α-cristobalite SiO2(101) with 4.9 Cl per nm², etch step (*O)3SiCl + H2O(g) → (*O)2SiCl(OH) + *OH (H2O breaking the Si-O back bond), 1.63 nm² cell | HSE06-D3(BJ)//r²SCAN+rVV10 (remark: not checked against measurements) | ΔE_ads prior to reaction (< 0 when bound): -0.20 eV | product energy relative to the separated reactants: -0.01 eV